{"formula": "tetragonal LuYSc2O6", "sg": "#123", "xc": "PBE", "lowest zone-center optical phonon frequency (negative if imaginary) [cm^-1]": -223.1}
{"formula": "trigonal In3Al2BN6", "sg": "#156", "xc": "PBE", "average electron effective mass [m_e]": 0.12}
{"formula": "trigonal V6PN2", "sg": "#163", "xc": "PET-OMat-S (machine-learned potential)", "volume per atom [Å^3/atom]": 11.8}
{"formula": "hexagonal ordered Sn0.5Ge0.5", "sg": "#186", "case": "ε_[11-20] = +0.8%, uniaxial", "xc": "r²SCAN", "volume per atom [Å^3/atom]": 28.9}
{"formula": "monoclinic ZrSnGe4Si2O16", "sg": "#8", "xc": "LAK", "average electron effective mass [m_e]": 0.36}
{"formula": "tetragonal RhIrAl2", "sg": "#123", "xc": "WC", "remark": "doubtful: it includes the strain energy of another functional's geometry", "formation energy per atom [eV atom⁻¹]": -1.01}
{"formula": "cubic NaCu2", "sg": "#227", "xc": "WC", "calculated band-gap energy [eV]": 0.00}
{"formula": "monoclinic ordered Mg0.75Hg0.25S0.5Se0.5", "sg": "#8", "xc": "GLLB-SC", "remark": "doubtful", "hole effective mass (harmonic mean over directions) [m_e]": 0.808}